TASK gives a normal As-As bond close to the interface between Al2O3 and the As-terminated GaAs(001) surface (1.0 Å into the GaAs from interface 1, the upper As-terminated (001) face of GaAs against Al2O3, at a site bonded to 1 As + 2 Ga) (remark: one site in one model; shallow levels aren't counted) a most stable defect charge state with the Fermi energy at the valence-band maximum of GaAs of 0.00 e and a q (E_F at GaAs CBM) of -1 e.